Formula, Symmetry, System, Method, Energy above the competing phase assemblage at the GGA-PBEsol level [meV per atom]
Al4Si3O12, I-42d, compare: mixture, PBEsol against the same mixture relaxed again, 15
K7GeO4(PO4), P2_1, compare: mixture, PBEsol against the same mixture relaxed again, 25
NiPd4In5, P4/mmm, compare: mixture, PBEsol against the same mixture relaxed again, 14
CaCu2Al, P6_3/mmc, compare: mixture, PBEsol against the same mixture relaxed again, 3